With ωB97M-V//ωB97X-D3(BJ), we obtain for the gas-phase dissociation RhO2⁻ → RhO + O⁻ (remark: not checked against measurements; unsure, as CCSD(T) disagrees) a ΔE of dissociation at 0 K of 4.99 eV.
Calculations on the gas-phase dissociation ScCl2(OiPr)⁺ → ScCl2 + OiPr⁺ (rearranged) with ωB97M-V//ωB97X-D3(BJ) (remark: not checked against measurements) yield a ΔE of dissociation at 0 K of 0.93 eV.
With ωB97M-V//ωB97X-D3(BJ), we obtain for the gas-phase dissociation NiBr(NH2)⁻ → NiBr + NH2⁻ (remark: not checked against measurements) a ΔE of dissociation at 0 K of 4.37 eV.
With ωB97M-V//ωB97X-D3(BJ), we obtain for the dissociation of gas-phase TaClBr2⁺ into TaClBr⁺ and Br (remark: not checked against measurements) a ΔE of dissociation at 0 K of 4.29 eV.
With ωB97M-V//ωB97X-D3(BJ), we obtain for the gas-phase dissociation MoCp(CO)2(NO)⁻ → MoCp(CO)(NO)⁻ + CO (remark: not checked against measurements) a ΔE of dissociation at 0 K of 1.36 eV.
With ωB97M-V//ωB97X-D3(BJ), we obtain for the gas-phase dissociation SiMe2Et⁻ → SiMeEt + CH3⁻ (remark: not checked against measurements) a ΔE of dissociation at 0 K of 3.49 eV.
With ωB97M-V//ωB97X-D3(BJ), we obtain for the gas-phase dissociation Ru(C2Me2)(CO)3⁻ → Ru(CO)3⁻ + MeC≡CMe (C2Me2: 2-butyne) (remark: not checked against measurements) a ΔE of dissociation at 0 K of 1.40 eV.
With ωB97M-V//ωB97X-D3(BJ), we obtain for the gas-phase dissociation SbH2Et⁺ → SbHEt + H⁺ (remark: not checked against measurements) a ΔE of dissociation at 0 K of 7.75 eV.